Computed values

We ran LDA on LaIrSiP (P4/nmm, No. 129) and found that its cell volume per atom is 19.1 Å³ per atom.
When YZrPt₂ (P4/mmm, No. 123) is calculated with r²SCAN, the E_f is -1.16 eV atom⁻¹.